Computed values

| Crystal | Symmetry | Functional | Mean distance from the Sc site to its 4 nearest neighbours [Å] |
|---|---|---|---|
| Cu2Sc2STe3 | C2 | r²SCAN | 2.801 |
| monoclinic ordered Sc0.5Al0.5BN2 | Pm | r²SCAN | 2.045 |
| monoclinic AgZnScSe3 | Cm | HSE06 | 2.573 |
| monoclinic CuHg2ScTe4 | Cm | r²SCAN | 2.820 |
| monoclinic Sc2TaC2 | C2/c | r²SCAN | 2.336 |